clean ruthenium (0001) surface, reaction Ta(NtBu)(NMe2)3 → C10H26N4Ta* + H* (by C-H scission; Ta(NtBu)(NMe2)3 = (tert-butylimido)tris(dimethylamido)tantalum), 1.01 nm² surface unit cell by RPBE//r²SCAN+rVV10 (remark: r2SCAN+rVV10 missed its lab check on barriers; crowded by its periodic images) -> E_TS − E_IS, with the adsorbed state as initial state (IS) 0.55 eV, TS energy relative to separated reactants 1.32 eV